Calculated properties

Task: estimate the HISS result for H interstitial in amorphous Ga-Sn-Zn-O (Ga:Sn:Zn = 1:2:4) (mean value over the sites) (remark: a learned potential made the glass; not checked against measurements).
Answer: energy of a hydroxyl group with two neighbouring trapped electrons, referenced to the hydride (net charge -1) -1.02 eV